formula, system, functional, remark, result
asymmetric 53° grain boundary (12 -10 -2 3)/(-4 -6 10 13) in hcp Ru with interstitial C, "number 104 of 123 candidate sites, most stable first, ranked by a machine-learned force field, solute areal density 0.77 nm⁻²", PBEsol + Landauer transport, the same calculation in r2SCAN missed its lab check on pure metals' clean boundaries, solute contribution to the specific grain boundary resistance -0.017 fΩ m²; specific resistance (resistance × area) 0.770 fΩ m²; mean grain-boundary reflection probability for electrons from the (12 -10 -2 3) grain 51.2 %; mean grain-boundary reflection probability for electrons from the (-4 -6 10 13) grain 58.5 %; G/A (Landauer) 0.7124 ×10¹⁵ S/m²
a-SiO2 (4.1 OH/nm²), "reaction O-H* + LaCp3 → O-La(C5H5)2* + CpH (LaCp3 = tris(cyclopentadienyl)lanthanum), A = 1.45 nm², P = 10 Pa", transition-state theory on r2SCAN+rVV10, this method missed its lab check on sticking probabilities; one patch of a glass that a learned potential made; the slab has a lower form, "activation energy of the reaction from the adsorbed state, from the local Arrhenius slope at 250 °C 0.51 eV; log10 of the first-order pre-exponential factor for reaction of the adsorbed species in s⁻¹ at 250 °C 12.5; lg(k/s⁻¹) for the reaction starting from the adsorbed state, 250 °C 7.6; log10 of the rate constant of the reverse reaction in s⁻¹ at 250 °C 6.3; log10 of the reaction probability at 250 °C 0.0"
polar Pca2₁ Hf0.5Zr0.5O2 containing Co on 3.12% of cation sites together with compensating O-site vacancies on 1.56% of O sites, "stress-free, Zr16Hf15CoO63 SQS supercell, one configuration", DFT (LDA), "not checked against measurements; the gap is narrow, which makes responses unsure", bulk modulus (Voigt–Reuss–Hill average) 219 GPa; VRH shear modulus 106 GPa
amorphous MoO3 with 4.1 OH per nm² (a model of molybdenum's native oxide), "reaction Hf(NMe2)4 → Hf(NMe2)3* + NMe2* (Hf(NMe2)4 = tetrakis(dimethylamido)hafnium) at a full inhibitor layer of acetic acid (bound by AcOH + OH* → C2H3O2* + H2O; 4.1 per nm²), less one molecule per cell,, 1.46 nm² cell, gas at 10 Pa", transition-state theory on optB88-vdW//r2SCAN+rVV10, "not checked against measurements; a structure isn't fully relaxed; from a constrained structure, not a true saddle; its electronic state is in doubt; one patch of a glass that a learned potential made; other bonds change too; the product can fall back, so it assumes a further step that takes 1 s; the reference layer relaxed to a lower form; with estimated vibrations", "log10 of net reaction events per site per second at 150 °C, disregarding competing reactions 3.3; log10 of net reaction events per site per second at 250 °C, disregarding competing reactions 2.3; log10 of net reaction events per site per second at 350 °C, disregarding competing reactions -0.5"